Calculations on Mn3Pd12In (space group P4/mmm) with r²SCAN yield a Drude plasma energy ħΩ_p of 4.71 eV, a √⟨v_F²⟩ of 3.89 ×10⁵ m/s, a ρ·λ of 10.6 ×10⁻¹⁶ Ω m², a lowest Drude plasma frequency of 4.31 eV, a maximum plasma frequency of 4.90 eV and a ρλ along the most favorable axis of 9.68 ×10⁻¹⁶ Ω m².
With r²SCAN, we obtain for TiV2Pt (space group P42/mmc) a Drude plasma energy ħΩ_p of 3.04 eV, a √⟨v_F²⟩ of 2.67 ×10⁵ m/s, a ρ·λ of 15.2 ×10⁻¹⁶ Ω m², a lowest Drude plasma frequency of 2.60 eV, a maximum plasma frequency of 3.77 eV and a ρλ along the most favorable axis of 9.95 ×10⁻¹⁶ Ω m².
Calculations on YIr4In (space group F-43m) with r²SCAN yield a Drude plasma energy ħΩ_p of 3.43 eV, a √⟨v_F²⟩ of 2.79 ×10⁵ m/s and a ρ·λ of 12.4 ×10⁻¹⁶ Ω m².
With r²SCAN, we obtain for Cu3Au4Ga (space group Cmmm) a Drude plasma energy ħΩ_p of 6.19 eV, a √⟨v_F²⟩ of 9.01 ×10⁵ m/s, a ρ·λ of 12.2 ×10⁻¹⁶ Ω m², a lowest Drude plasma frequency of 5.42 eV, a maximum plasma frequency of 6.79 eV and a ρλ along the most favorable axis of 9.44 ×10⁻¹⁶ Ω m².
With r²SCAN, we obtain for LaMgPt4Al2 (space group R-3m) a Drude plasma energy ħΩ_p of 4.81 eV, a √⟨v_F²⟩ of 6.45 ×10⁵ m/s, a ρ·λ of 15.0 ×10⁻¹⁶ Ω m², a lowest Drude plasma frequency of 3.62 eV, a maximum plasma frequency of 5.31 eV and a ρλ along the most favorable axis of 12.8 ×10⁻¹⁶ Ω m².
Calculations on Mo2Cr3C2 (space group C2/m) with r²SCAN yield a Drude plasma energy ħΩ_p of 3.52 eV, a √⟨v_F²⟩ of 2.88 ×10⁵ m/s, a ρ·λ of 12.3 ×10⁻¹⁶ Ω m², a lowest Drude plasma frequency of 2.90 eV, a maximum plasma frequency of 3.93 eV and a ρλ along the most favorable axis of 10.1 ×10⁻¹⁶ Ω m².
Calculations on Ba3TiNb2O9 (space group P-3m1) with r2SCAN+U yield a Drude plasma energy ħΩ_p of 3.12 eV, a √⟨v_F²⟩ of 4.76 ×10⁵ m/s, a ρ·λ of 24.8 ×10⁻¹⁶ Ω m², a lowest Drude plasma frequency of 2.99 eV, a maximum plasma frequency of 3.35 eV and a ρλ along the most favorable axis of 21.6 ×10⁻¹⁶ Ω m².
With r²SCAN, we obtain for BaInGa2Sn (space group Imm2) a Drude plasma energy ħΩ_p of 4.48 eV, a √⟨v_F²⟩ of 9.50 ×10⁵ m/s, a ρ·λ of 25.4 ×10⁻¹⁶ Ω m², a lowest Drude plasma frequency of 1.82 eV, a maximum plasma frequency of 5.38 eV and a ρλ along the most favorable axis of 17.9 ×10⁻¹⁶ Ω m².
Calculations on ZrCrP (space group P4/nmm) with r²SCAN yield a Drude plasma energy ħΩ_p of 2.21 eV, a √⟨v_F²⟩ of 2.42 ×10⁵ m/s, a ρ·λ of 27.5 ×10⁻¹⁶ Ω m², a lowest Drude plasma frequency of 2.15 eV, a maximum plasma frequency of 2.31 eV and a ρλ along the most favorable axis of 21.5 ×10⁻¹⁶ Ω m².
With r²SCAN, we obtain for NiMnNp2S5 (space group Cmc21) a Drude plasma energy ħΩ_p of 0.51 eV, a √⟨v_F²⟩ of 0.79 ×10⁵ m/s, a ρ·λ of 166 ×10⁻¹⁶ Ω m², a lowest Drude plasma frequency of 0.43 eV, a maximum plasma frequency of 0.62 eV and a ρλ along the most favorable axis of 113 ×10⁻¹⁶ Ω m².
Calculations on BiSb4S8 (space group F-43m) with r2SCAN+rVV10 yield a Drude plasma energy ħΩ_p of 1.08 eV, a √⟨v_F²⟩ of 1.21 ×10⁵ m/s and a ρ·λ of 55.3 ×10⁻¹⁶ Ω m².
With r²SCAN, we obtain for Ca4Rh3H12 (space group Im-3m) a Drude plasma energy ħΩ_p of 4.75 eV, a √⟨v_F²⟩ of 8.27 ×10⁵ m/s and a ρ·λ of 18.6 ×10⁻¹⁶ Ω m².